DFT results

r2SCAN gives Sc6Rh5Au (Cmmm) an avg. Bader charge (Sc) of 1.59 e, an avg. Bader charge (Rh) of -1.58 e and an avg. Bader charge (Au) of -1.60 e.
r2SCAN gives Ba3Ti4Ta4O21 (C2/c) a mh* (2° from a) of 3.0 m₀, a b-axis hole effective mass of 3.1 m₀ and a hole effective mass at 2° from the normal to the ab plane of 21 m₀.
r2SCAN+rVV10 predicts that Na3Mn2ZrTe6 (C2/m) has a N(EF) including spin-orbit coupling of 0.36 per eV per atom.
r2SCAN predicts that Pd7Cu2 (C2/m) has a cell volume per atom of 14 Å^3/atom.
r2SCAN+rVV10 predicts that CsBiCuBr6 (P1) has a CBM effective mass of 5.60 m₀.
r2SCAN+U gives Li5Mn3O8 (P1) an occupation n_3d per Mn atom of 4.8, an occupied Mn 3d band center relative to the valence band maximum of -4.68 eV, an occupation n_2p per O atom of 5.1 and an occupied O 2p band center relative to the valence band maximum of -3.80 eV.
r2SCAN+rVV10 gives ordered AgI0.5Br0.5 (I-42d) an E_f of -0.3 eV/atom.
r2SCAN predicts that Na6CuF12 (R-3) has a minimum Cu–F interatomic distance of 1.89 Å, a nearest-neighbour F–F distance of 1.98 Å and a minimum Na–F interatomic distance of 2.25 Å.